{"formula": "KCuSe₄", "sg": "P2₁2₁2₁", "xc": "r2SCAN+rVV10", "rigidity modulus [GPa]": 14, "Young's modulus [GPa]": 34}
{"formula": "CeNiZn", "sg": "P6̄2m", "xc": "r²SCAN", "rigidity modulus [GPa]": 31, "Young's modulus [GPa]": 83}
{"formula": "Ca2NiOsO6", "sg": "P21/c", "xc": "r²SCAN", "rigidity modulus [GPa]": 60, "Young's modulus [GPa]": 160}
{"formula": "ilmenite CdTiO₃", "sg": "R3̄", "xc": "r2SCAN+rVV10", "rigidity modulus [GPa]": 58, "Young's modulus [GPa]": 157, "experiment": "CdTiO3 (perovskite, Pnma): shear modulus 98 GPa (isotropic aggregate value)"}
{"formula": "HoVO₃", "sg": "Pnma", "xc": "r2SCAN+U+rVV10", "rigidity modulus [GPa]": 93, "Young's modulus [GPa]": 244}
{"formula": "α-Hf₂O(PO₄)₂", "sg": "C2/m", "xc": "r²SCAN", "rigidity modulus [GPa]": 55, "Young's modulus [GPa]": 138}
{"formula": "Sn₅Se₆", "sg": "C2/m", "xc": "r2SCAN+rVV10", "rigidity modulus [GPa]": 21, "Young's modulus [GPa]": 55}
{"formula": "Sc₃InS₆", "sg": "R3", "xc": "r2SCAN+rVV10", "rigidity modulus [GPa]": 35, "Young's modulus [GPa]": 92}
{"formula": "LiNi₃O₄", "sg": "C2/m", "xc": "r2SCAN+U+rVV10", "rigidity modulus [GPa]": 99, "Young's modulus [GPa]": 251}
{"formula": "CaVO₂", "sg": "R3̄m", "xc": "r²SCAN", "rigidity modulus [GPa]": 97, "Young's modulus [GPa]": 241}
{"formula": "Ti7RuV16O32", "sg": "I-42m", "xc": "r2SCAN+U", "rigidity modulus [GPa]": 62, "Young's modulus [GPa]": 168}
{"formula": "ordered YMg₀.₇₅Zn₀.₂₅", "sg": "P4/mmm", "xc": "r2SCAN+rVV10", "rigidity modulus [GPa]": 29, "Young's modulus [GPa]": 73}
{"formula": "Pd2Cu", "sg": "I4/mmm", "xc": "r²SCAN", "rigidity modulus [GPa]": 55, "Young's modulus [GPa]": 148}
{"formula": "gamma-brass Au₅Cd₈", "xc": "r²SCAN", "rigidity modulus [GPa]": 33, "Young's modulus [GPa]": 88}
{"formula": "Gd₁₆Bi₁₅AlO₄₈", "sg": "R3", "xc": "r²SCAN", "rigidity modulus [GPa]": 37, "Young's modulus [GPa]": 94}
{"formula": "V5GeSi2", "sg": "Fmmm", "xc": "r²SCAN", "rigidity modulus [GPa]": 127, "Young's modulus [GPa]": 305}
{"formula": "Ni₂Ir", "sg": "I4/mmm", "xc": "r²SCAN", "rigidity modulus [GPa]": 122, "Young's modulus [GPa]": 314}
{"formula": "Pd₈InSb₂", "sg": "C2/m", "xc": "r²SCAN", "rigidity modulus [GPa]": 34, "Young's modulus [GPa]": 93}
{"formula": "La3Zn3Ge2SbO14", "sg": "P321", "xc": "r²SCAN", "rigidity modulus [GPa]": 39, "Young's modulus [GPa]": 105}
{"formula": "LaCu₅Si₃", "sg": "Cmcm", "xc": "GGA-PBEsol", "rigidity modulus [GPa]": 58, "Young's modulus [GPa]": 152}
{"formula": "CaNd₂Te₄", "sg": "I4̄2d", "xc": "r2SCAN+rVV10", "rigidity modulus [GPa]": 27, "Young's modulus [GPa]": 70}
{"formula": "Mg₇In₈CrF₄₀", "sg": "P1̄", "xc": "r²SCAN", "rigidity modulus [GPa]": 38, "Young's modulus [GPa]": 99}
{"formula": "SrZnIn₃", "sg": "I4mm", "xc": "r²SCAN", "rigidity modulus [GPa]": 29, "Young's modulus [GPa]": 71}
{"formula": "PtPb₂", "sg": "I4/mcm", "xc": "r2SCAN+rVV10", "rigidity modulus [GPa]": 18, "Young's modulus [GPa]": 51}